At the r2SCAN meta-GGA level, AuNiO2 (space group R-3m, rhombohedral) shows a total magnetic moment per atom of 0.25 μ_B/atom.
According to MACE-MPA-0 (machine-learned potential), Mg2SSe3Zn2 (space group R3m, rhombohedral) (at the lattice parameters of Cd2Zn2SSe3) has a lowest ω_opt(Γ) (< 0 if imaginary) of 43.72 cm-1.
According to B3LYP, BeHgMg2S4 (space group R3m, rhombohedral) has a calculated direct gap E_g,dir of 2.555 eV, a Hill-averaged shear modulus G_H of 19.63 GPa, an aggregate Young's modulus Y (VRH) of 53.02 GPa, an elastic constant C11 of 78.67 GPa, an elastic constant C12 of 47.70 GPa and an elastic constant C13 of 39.67 GPa.
At the AM05 level, AgAl3Ge2Sc3 (space group P-62m, hexagonal) shows a density of states within about 0.2 eV of the Fermi energy of 0.547 states/eV per atom.
At the r²SCAN+D3(BJ)-ATM level, BeLiO4V (space group I-4, tetragonal) shows a calculated direct gap E_g,dir of 4.088 eV.
At the PET-OMAD-S (machine-learned potential) level, Al4Ga3Zn (space group Imm2, orthorhombic) shows a lowest ω_opt(Γ) (< 0 if imaginary) of 49.72 cm-1.
According to r2SCAN meta-GGA, Ga2HgS2Se2 (space group C2, monoclinic) (+3% [100]/[010] shear strain) has a lowest ω_opt(Γ) (< 0 if imaginary) of 47.22 cm-1, a relative permittivity ε_r (electronic contribution, averaged over directions) of 6.790 and a n_∞ (orientational average) of 2.606.
At the DFT (PBEsol) level, Zn2SeTe (space group P-4m2) (+1.5% uniaxial strain along [001]) shows a mean atomic volume of 25.2 A^3/atom.
At the DFT (PBEsol) level, Cd3HgSTe3 (space group P3m1, trigonal) (ε = -1.5% along [11-20], all other strain components zero) (remark: without LO-TO splitting) shows a highest-frequency Γ mode without LO–TO splitting of 268 cm-1.
According to GW (G0W0 from PBE), GeHfPd (space group F-43m, cubic) (at the lattice parameters of TiPdGe) has a calculated energy gap of 1.03 eV.
According to DFT (PBEsol), BeHg4S4Se (space group R3m, rhombohedral) has a Hill-averaged shear modulus G_H of 17.77 GPa, an aggregate Young's modulus Y (VRH) of 48.62 GPa, an elastic constant C11 of 81.39 GPa, an elastic constant C12 of 44.65 GPa, an elastic constant C13 of 48.50 GPa and an elastic constant C33 of 116.0 GPa.
At the HSE06 hybrid DFT level, Pb3HgSe2Te2 (space group P3m1) shows a calculated energy gap of 1.16 eV.
At the r2SCAN meta-GGA level, Ba4CuZn (space group P4/mmm, tetragonal) shows a density of states within about 0.2 eV of the Fermi energy of 1.065 states/eV per atom, a direction-averaged Drude plasma frequency of 3.248 eV, an unscreened plasma energy in the basal plane of 3.390 eV, a Drude plasma frequency for light polarized along c of 2.944 eV, a ρ × λ (directional average) of 18.55 10⁻¹⁶ Ω m² and an ab-plane ρ × λ of 16.35 10⁻¹⁶ Ω m².
According to DFT (PBEsol), GeMo2Si7W2 (space group P4mm, tetragonal) has a resistivity ρ at 300 K of 15.0 μΩ·cm.
At the PET-MAD-S 1.6 (machine-learned potential) level, ordered W0.75Mo0.25N (space group Pm, monoclinic) shows a lowest ω_opt(Γ) (< 0 if imaginary) of 80.73 cm-1.
At the vdW-DF2 level, Ca2In2S5 (space group P-3m1) (+0.8% biaxial strain in the (0001) plane) (remark: without LO-TO splitting) shows a highest-frequency Γ mode without LO–TO splitting of 365 cm-1.
According to AM05, AgScSe3Sr (space group Cmcm, orthorhombic) (remark: doubtful: it includes the strain energy of another functional's geometry) has a ΔE_f of -1.37 eV per atom.
At the PET-MAD-S 1.6 (machine-learned potential) level, Al6AsP5 (space group C222, orthorhombic) (ε_[010] = +0.8%, uniaxial) shows a mean phonon thermal conductivity κ_ph at a temperature of 300 K of 50.93 W m-1 K-1 and an orientation-averaged phonon thermal conductivity at 300 K for isotopically pure material of 50.93 W m-1 K-1.
At the DFT (PBEsol) level, AlCaMgZn2 (space group I-4m2, tetragonal) (ε_biax = +0.75% in the (001) plane) shows a mean atomic volume of 20.4 A^3/atom.
According to BLYP, AsCo4Ge3La2 (space group Amm2, orthorhombic) has a density of states within about 0.2 eV of the Fermi energy of 0.734 states/eV per atom, a spin polarisation of the electronic states near the Fermi level of 21.32 % and a max. atomic spin moment m_s of 0.657 μ_B.
According to AM05, KLi2Sb (space group Fm-3m, cubic) has a calculated direct gap E_g,dir of 1.710 eV.
At the DFT (PBEsol) level, ordered Mg0.25Cd0.75S (space group P3m1, trigonal) (ε_[0001] = -1.5%, uniaxial) shows a lowest ω_opt(Γ) (< 0 if imaginary) of 34.70 cm-1, a relative permittivity ε_r (electronic contribution, averaged over directions) of 5.615, a n_∞ (orientational average) of 2.370 and an extraordinary minus ordinary refractive index of -0.013.
At the HSE06 hybrid DFT level, CuNb (space group Cmcm, orthorhombic) shows a density of states within about 0.2 eV of the Fermi energy of 0.576 states/eV per atom.
At the MACE-MPA-0 (machine-learned potential) level, CuSe2Y (space group C2/m, monoclinic) shows a Hill-averaged shear modulus G_H of 26.39 GPa, an aggregate Young's modulus Y (VRH) of 67.05 GPa, a Hill-averaged Poisson ratio of 0.270, a polycrystalline P-wave velocity of 3.926 km/s, a polycrystalline shear wave velocity of 2.203 km/s and a θ_D from elastic constants of 254.1 K.
At the r2SCAN meta-GGA level, NbPtRu2 (space group P4/mmm, tetragonal) (+3.38% [100]/[001] shear strain) shows a calculated energy gap of 0.00 eV.
According to r2SCAN meta-GGA, H5IrSr2 (space group I4mm, tetragonal) has a directionally averaged hole effective mass (harmonic mean) of 1.094 m₀.
According to DFT (PBEsol), ScZrRuAu (space group P4mm) (remark: doubtful) has a ⟨v_F⟩ of 3.755 10⁵ m/s.
At the HSE06 hybrid DFT level, Hg4Se5TeZn2 (space group P3m1, trigonal) (ε_biax = +1% in the (10-10) plane) shows a calculated energy gap of 0.00 eV.
According to r2SCAN meta-GGA, AgCuGa2Ti2 (space group P-6m2, hexagonal) (pressurized to 12 GPa) has a density of states within about 0.2 eV of the Fermi energy of 0.761 states/eV per atom.
At the vdW-DF3-opt2 level, GaGeNaSe4 (space group I-4, tetragonal) shows a directionally averaged hole effective mass (harmonic mean) of 0.814 m₀.
According to HSE06 hybrid DFT, AgCuSn (space group P-6m2, hexagonal) (remark: without LO-TO splitting) has a highest-frequency Γ mode without LO–TO splitting of 170 cm-1.
At the r²SCAN+D3(BJ) level, B4CCl6O (space group R3m, rhombohedral) shows a lowest ω_opt(Γ) (< 0 if imaginary) of 34.09 cm-1.